Computed values

orthorhombic MoTaW₆ (space group No. 65), Pb_Mo center, 1 of 4 replaced; BEEF-vdW (remark: doubtful: it includes the strain energy of another functional's geometry); substitution energy 3.75 eV
rhombohedral RuZn₃Zr₂ (space group No. 166), V_Zn⁰ center, simulation box of 24 atoms; r²SCAN; density of states within about 0.4 eV of the Fermi level 0.844 states/eV per atom